{"formula": "ZrHf2", "sg": "#63", "xc": "DFT-r2SCAN", "reflectance at 450 nm [%]": 58, "reflectance at 550 nm [%]": 60, "reflectance at 633 nm [%]": 57, "reflectance at 650 nm [%]": 56}
{"formula": "Mn3GeS7", "sg": "#1", "xc": "r²SCAN+rVV10", "C11 [GPa]": 109, "C12 [GPa]": 22.3, "C13 [GPa]": 10.9, "C22 [GPa]": 114, "C23 [GPa]": 13.4, "C33 [GPa]": 25.6}
{"formula": "Sn2SrBa", "sg": "#63", "xc": "DFT-r2SCAN", "Ba 5p electron count per atom (filled states)": 6.0, "barium 5p band centre (filled states only, Fermi level at zero) [eV]": -14.10, "Sn 5s electron count per atom (filled states)": 1.6, "tin 5s band centre (filled states only, Fermi level at zero) [eV]": -7.13, "Sn 5p electron count per atom (filled states)": 3.6, "tin 5p band centre (filled states only, Fermi level at zero) [eV]": -1.83}
{"formula": "RbVH2P2O6", "sg": "#36", "xc": "DFT-HSE06", "calculated Eg [eV]": 2.95}
{"formula": "NbMoNi14", "sg": "P4/mmm", "xc": "DFT-r2SCAN", "average volume per atom [Å3/atom]": 11.2}
{"formula": "Rh6TiSc5", "sg": "#65", "xc": "DFT-r2SCAN", "remark": "metallic, and in good metals electrons carry most of the heat", "K/G": 3.15, "longitudinal acoustic velocity [km/s]": 5.42, "shear-wave speed cs [km/s]": 2.56, "Debye sound velocity vD [km/s]": 2.88, "Debye temperature [K]": 338, "amorphous limit of the lattice thermal conductivity [W m⁻¹ K⁻¹]": 0.91}
{"formula": "GaZr4Si", "sg": "#124", "xc": "DFT-r2SCAN", "Zr 4d partial density of states at the Fermi level per eV per Zr atom": 0.88, "Ga 4s partial density of states at the Fermi level per eV per Ga atom": 0.016, "Ga 4p partial density of states at the Fermi level per eV per Ga atom": 0.36, "Si 3p partial density of states at the Fermi level per eV per Si atom": 0.19}
{"formula": "MoTbB4", "sg": "#55", "xc": "DFT-r2SCAN", "electric field gradient Vzz at Mo [×10²¹ V/m²]": -2.82, "asymmetry parameter η of the Mo EFG tensor": 0.38, "absolute value of eQV_zz/h at the molybdenum nucleus [MHz]": 1.50, "highest Mo NQR frequency [MHz]": 0.439}